First-principles data

r2SCAN + harmonic transition-state theory predicts that a single O atom inserted into amorphous Ta50Si20N30 (mean over cells, no tunneling) (remark: not checked against measurements; the glass itself settled at a site, which makes this unsure; for H in metallic glasses such barriers are mostly above the measured ones; a learned potential made the glass; may be off by several orders of magnitude) has a log10 of the diffusivity in m²/s (25 °C) of -44.6, a log10 of the diffusivity in m²/s (100 °C) of -37.0 and a log10 of the diffusivity in m²/s (400 °C) of -23.5.